DFT results

formula; system; theory; remark; highest filled level relative to the wurtzite film's (aligned at the anions) [eV]; lowest empty level relative to the wurtzite film's (aligned at the anions) [eV]
layered hexagonal (held flat) GaN with Zn on 8.33% of the cation sites and Ti on 8.33% of the cation sites; clamped to the wurtzite phase's (0001) plane at -2% biaxial strain, one quasi-random Ga40Zn4Ti4N48 cell; HSE06 on r²SCAN+rVV10 geometries; not checked against measurements; 0.03; 0.34